Computed values

Crystal & Symmetry & System & Functional & Remark & Result \\
\hline
CN$_2$SiTi$_4$ & Pmm2 & - & PBEsol & without LO-TO splitting & highest zone-center phonon frequency 670 cm⁻¹ \\
B$_2$CdO$_4$ & Cccm & - & B3LYP & - & theoretical smallest direct gap 4.849 eV; shear modulus (Hill average) 46.46 GPa; Young's modulus (Hill average) 123.8 GPa; Poisson's ratio (Hill average) 0.332; longitudinal speed of sound in a polycrystal 6.178 km/s; transverse speed of sound in a polycrystal 3.099 km/s \\
lithium aluminum selenide (LiAlSe2) & P-3m1 & - & r2SCAN & - & density 4.275 g/cm³; mean distance to the nearest neighbour 2.611 Å; lattice constant a 3.686 Å; lattice constant c 6.334 Å; mean distance from the Se site to its 6 nearest neighbours 2.655 Å \\
B$_4$InN$_5$ & Imm2 & - & LDA & doubtful: it includes the strain energy of another functional's geometry & formation energy -0.93 eV per atom \\
BeCd$_2$Hg$_2$S$_5$ & Imm2 & - & r2SCAN & - & formation energy -0.60 eV per atom \\
HfN$_6$Y$_4$Zr & C2/m & - & MACE-MPA-0 (machine-learned potential) & - & transverse speed of sound in a polycrystal 4.240 km/s; elastic Debye temperature 583.7 K \\
CO$_3$Rb & R-3c & (11-20) in-plane biaxial strain of -2.4% & PBEsol & - & energy relative to the unstrained cell 1.560 meV/atom; mean in-plane stress, positive in tension -0.547 GPa \\
CNbTi & P4/nmm & - & optB86b-vdW & - & density of states within about 0.2 eV of the Fermi level 0.751 states/eV per atom \\
Ni$_2$Pt$_3$RuW$_2$ & Fmmm & - & PET-OMat-S (machine-learned potential) & - & shear modulus (Hill average) 100.5 GPa; Young's modulus (Hill average) 267.7 GPa; highest zone-centre vibration of the computed cell 199.0 cm⁻¹; Poisson's ratio (Hill average) 0.331; longitudinal speed of sound in a polycrystal 4.836 km/s; transverse speed of sound in a polycrystal 2.429 km/s \\
C$_4$MoTa$_4$ & I4/m & - & LDA & - & theoretical band gap 0.00 eV \\
InO$_4$Zn$_3$ & I-42m & - & r2SCAN & - & resistivity at 300 K 41.0 μΩ cm \\
SrAg2Zn & R3m & - & LDA & - & density of states within about 0.2 eV of the Fermi level 0.426 states/eV per atom; mean Fermi velocity 7.684 10⁵ m/s \\
Cl$_7$RbSc$_2$ & Cmmm & - & r2SCAN+D3(BJ) & - & theoretical smallest direct gap 2.866 eV \\
F$_4$Pd & Fdd2 & (001)-plane biaxial strain: +2.4%, cell clamped out of plane & MACE-MPA-0+D3(BJ) (machine-learned potential) & - & energy relative to the unstrained cell 5.377 meV/atom; mean in-plane stress, positive in tension 2.655 GPa \\
AlGa$_2$Sb$_3$ & I-4m2 & +2.4% [100] uniaxial strain & HSE06 & - & theoretical band gap 0.89 eV \\
VZn$_5$ & P2/m & in the ZrZn$_5$ lattice & LDA & - & density of states within about 0.2 eV of the Fermi level 0.461 states/eV per atom \\